DFT results

Co6NiSi7 (C2/m, monoclinic), neutral V_Co defect (site 2 of 3), supercell of 28 atoms by DFT (PBEsol) => DOS within ~0.4 eV of EF 0.587 states/eV per atom, spin polarisation near the Fermi level -9.25 %, net μ_spin per cell 2.264 μ_B, highest spin moment of any atom 0.608 μ_B
NiB2VO6 (R-3, rhombohedral), Au_Ni defect, 1 out of 4 by DFT (PBEsol) (remark: not the ground state) => DOS within ~0.4 eV of EF 0.344 states/eV per atom, spin polarisation near the Fermi level 64.38 %, net μ_spin per cell 8.994 μ_B, highest spin moment of any atom 1.534 μ_B
MgLaY (I4mm, tetragonal), Cd_Mg defect, 1 out of 9 by r2SCAN meta-GGA => DOS within ~0.4 eV of EF 1.167 states/eV per atom
Ti3VAl2C2 (P-3m1), P substituting for C (site 3 of 3), 8.33% P by r2SCAN meta-GGA => DOS within ~0.4 eV of EF 0.464 states/eV per atom
Pt5AgZn4 (P4/mmm, tetragonal) by r2SCAN+SOC => DOS within ~0.4 eV of EF 0.261 states/eV per atom
HfTiAl2 (P4/mmm, tetragonal) by HSE06 hybrid DFT => DOS within ~0.4 eV of EF 0.552 states/eV per atom
Ba3MgY3Se8 (R-3m), Br substituting for Se (6-fold site), 1 in 16 by HSE12s => DOS within ~0.4 eV of EF 0.228 states/eV per atom
Sc6O5 (C2/m), neutral O vacancy (site 2 of 3), 33-atom cell by DFT (PBEsol) => DOS within ~0.4 eV of EF 0.507 states/eV per atom
RhCo (P3m1, trigonal) by HSE06 hybrid DFT => DOS within ~0.4 eV of EF 0.464 states/eV per atom, spin polarisation near the Fermi level -33.96 %, highest spin moment of any atom 2.424 μ_B
Ag3ZnIn3 (P6_3/mmc, hexagonal) by DFT (PBEsol) => DOS within ~0.4 eV of EF 0.345 states/eV per atom
Ba4ZnIn2 (I4/mmm) by HSE12s => DOS within ~0.4 eV of EF 0.848 states/eV per atom
Zr3AlN2 (P6_3/mmc, hexagonal) by optB88-vdW => DOS within ~0.4 eV of EF 0.453 states/eV per atom
Ca6As3O2 (I4/mmm, tetragonal) by DFT (PBEsol) => DOS within ~0.4 eV of EF 0.504 states/eV per atom
TaNb4Ga3 (C2/c, monoclinic) by r2SCAN meta-GGA => DOS within ~0.4 eV of EF 0.602 states/eV per atom
HfTiZnGa (I-4m2, tetragonal), neutral V_Hf defect, supercell of 32 atoms by r2SCAN meta-GGA => DOS within ~0.4 eV of EF 0.720 states/eV per atom
Ta3W3Mo (Cm, monoclinic), Re_W defect (site 1 of 3), 1 out of 12 by HSE06 hybrid DFT => DOS within ~0.4 eV of EF 0.495 states/eV per atom